First-principles data

- C on Si's site with added F near the interface of nitrided SiO2 on the polar faces of 4H-SiC, 5.8 Å into the 4H-SiC from interface 1, the Si face, (0001), of 4H-SiC against nitrided SiO2: HISS (remark: one site in one model; the same calculation in HSE06 missed its lab check) transition level above valence band of 4H-SiC (+1/-1) 2.16 eV